First-principles data

optB88-vdW predicts that Hf6NO in R-3, #148 has a DOS near E_F (about ±0.2 eV) of 0.521 states/eV per atom. PBEsol gives Ag2PdSe2 in Immm a DOS near E_F (about ±0.2 eV) of 0.493 states/eV per atom. revTPSS predicts that NiAu3InBi in P3m1 has a DOS near E_F (about ±0.2 eV) of 0.373 states/eV per atom. PBEsol gives a nanosheet of titanium tin selenide (TiSn3Se8) a DOS near E_F (about ±0.2 eV) of 0.165 states/eV per atom. PBEsol predicts that Ti5WCo4 in P4/mmm has a DOS near E_F (about ±0.2 eV) of 1.034 states/eV per atom, an isotropic shear modulus μ (Hill approximation) of 55.48 GPa, a VRH-averaged elastic modulus E of 152.0 GPa, a C11 of 253.0 GPa, a C12 of 199.7 GPa and a C13 of 135.2 GPa. HSE06 predicts that tantalum tungsten vanadium carbide (TaWV2C4) in C2/m, #12 has a DOS near E_F (about ±0.2 eV) of 0.297 states/eV per atom. PBEsol+SOC predicts that HfPdAu in I4mm has a DOS near E_F (about ±0.2 eV) of 0.366 states/eV per atom. rev-vdW-DF2 gives GeIn2Te4 in R-3m, #166 (on the lattice of GeBi2Te4) a DOS near E_F (about ±0.2 eV) of 0.266 states/eV per atom. HISS predicts that Ca2Co3Cd in R-3m (spins parallel) has a DOS near E_F (about ±0.2 eV) of 0.268 states/eV per atom, a DOS spin polarization near E_F of 59.63 % and a maximum site-projected spin moment of 1.891 Bohr magnetons. WC predicts that the Nb-Ru compound Nb2Ru in P-3m1, #164 has a DOS near E_F (about ±0.2 eV) of 0.492 states/eV per atom. r2SCAN gives the Mg-Au-Ag compound MgAu5Ag2 in I4/mmm, #139 (+1.5% biaxial strain in the (100) plane) a DOS near E_F (about ±0.2 eV) of 0.267 states/eV per atom, an energy relative to the unstrained structure of 2.172 meV atom⁻¹ and an avg. in-plane stress (+ = tension) of 1.542 GPa. vdW-DF-cx predicts that the Pt-In-Pb compound PtInPb in P4/nmm, #129 (on the lattice of PtAlIn) has a DOS near E_F (about ±0.2 eV) of 0.300 states/eV per atom. PBEsol gives AlNbCN in C2/m, #12 (on the lattice of VNbCN) a DOS near E_F (about ±0.2 eV) of 0.237 states/eV per atom. LDA predicts that SrMgPt4Sn2 in R-3m (+1% uniaxial strain along [0001]) has a DOS near E_F (about ±0.2 eV) of 0.357 states/eV per atom. OFR2 gives Zr3GaN in Cmcm (+2% uniaxial strain along [001]) a DOS near E_F (about ±0.2 eV) of 0.566 states/eV per atom. r2SCAN+rVV10 gives InB2N2Sb in P3m1 a DOS near E_F (about ±0.2 eV) of 0.141 states/eV per atom.